DFT results

| compound | symmetry | theory | remark | net magnetization [μB per atom] |
|---|---|---|---|---|
| Zr5Te3I | Cm | DFT (r2SCAN) | - | 0.0 |
| B4 O9 Sm2 | #2 | DFT (r2SCAN) | 4f moments left out | 0.0 |
| O6 Sn1 Ti2 | #12 | B3LYP | - | 0.0 |
| In2Ga3O7 | P63/mmc | DFT (r2SCAN) | - | 0.0 |
| As1 Cu1 In2 Te2 | #119 | r²SCAN+rVV10 | - | 0.0 |
| As1 Sb1 Sc2 | #166 | r²SCAN+rVV10 | - | 0.0 |
| O6 Pt2 Ti1 | #62 | r²SCAN+U | - | 0.0 |
| Cs2 Ge1 Pb1 | #5 | r²SCAN+rVV10 | - | 0.0 |
| VWO4 | Pc | r²SCAN+U+rVV10 | - | 0.5 |
| Nb3As2Te2 | R3m | optB86b-vdW | - | 0.0 |
| MgNiO3 | R-3 | r²SCAN+U+rVV10 | - | 0.0 |
| S4 Zr3 | #65 | DFT (r2SCAN) | - | 0.0 |
| LiY2Mg2AlB12 | Pmc21 | DFT (r2SCAN) | - | 0.0 |
| Ba1 Ca1 Cu4 O8 | #65 | DFT (r2SCAN) | - | 0.0 |
| aluminum metaborate | #176 | PBE0 | - | 0.0 |
| Ba3Al6Si2O16 | P1 | DFT (r2SCAN) | - | 0.0 |
| Mg1 O6 Pt1 Te1 | #163 | hybrid DFT (HSE06) | - | 0.0 |
| Al1 Ge2 Mo1 | #102 | DFT (r2SCAN) | - | 0.0 |
| Y2FeCo3Si4 | C222 | DFT (r2SCAN) | - | 0.0 |
| B1 F7 O1 S1 | #160 | r²SCAN+rVV10 | - | 0.0 |
| Co2 Ga3 Mn5 V2 | #71 | DFT (r2SCAN) | - | 0.2 |
| Y3Pd7Au2 | P4/mmm | r²SCAN+rVV10 | - | 0.0 |
| Ti2WRe | Fm-3m | DFT-PBEsol | - | 0.0 |
| As6 Ge1 Si7 | #12 | r²SCAN0 | - | 0.0 |